When Rh6CuIn5 [Cmmm] is calculated with r2SCAN meta-GGA, the number of electrons in occupied 5p states per In atom is 2.0 and the band center ε_5p − E_F of occupied In states is -3.99 eV.